First-principles data

zinc-blende GeSi in F-43m, interstitial Pt, ordered model, neutral
functional: HSE06 (partly with r2SCAN force constants) + T-matrix and Boltzmann transport
remark: the same calculation in r2SCAN missed its lab check; may not be converged in the phonon mesh; from a small supercell, whose images affect the defect strongly; the real, disordered material conducts heat much less well; rough, as an atom is too loosely held to be harmonic
critical defect concentration for a 10% drop in κ$_{L}$ at 300 K: 6.7e+17 per cm³
critical defect concentration for a 50% drop in κ$_{L}$ at 300 K: 1.5e+19 per cm³

Si, Se substitutional (Se$_\text{Si}$), neutral
functional: r2SCAN + T-matrix and Boltzmann transport
remark: this method missed its lab check; rough, as its electronic state depends on the k-points; sensitive to a small gap between the defect's levels
critical defect concentration for a 10% drop in κ$_{L}$ at 300 K: 3e+18 per cm³
critical defect concentration for a 50% drop in κ$_{L}$ at 300 K: 5.7e+19 per cm³